Calculated properties

1. CaPbHfZrO6 [Cm, monoclinic]: r2SCAN+rVV10 (remark: doubtful: the cell and its end members may not have kept one structure) enthalpy of mixing ΔH_mix from the Imm2 end members CaPbHf2O6 and CaPbZr2O6 0.131 meV per atom